DFT results

At the rev-vdW-DF2 level, adsorbed BHOC(CF3)(CHC(CF3)(O)) on Rh(100) (remark: some starts fell apart, so it may be short-lived) shows a smallest bond length between B of the adsorbate and Rh of the surface of 2.18 angstrom, a smallest bond length between H of the adsorbate and Rh of the surface of 1.81 angstrom, a smallest bond length between C of the adsorbate and Rh of the surface of 2.14 angstrom, a smallest bond length between O of the adsorbate and Rh of the surface of 2.12 angstrom, an intra-adsorbate B–H bond length of 1.53 angstrom and an intra-adsorbate B–O bond length of 1.40 angstrom.